DFT results

GaAuCd2Se2S2 (space group Cm, No. 8) was studied in G0W0 with spin-orbit coupling, where its computed E_gap equals 0.6 eV.
gamma-CuBr was studied in r2SCAN, where its computed E_gap equals 0.9 eV. Experimentally, it has a band gap of 2.94 eV (cubic, 300 K, direct).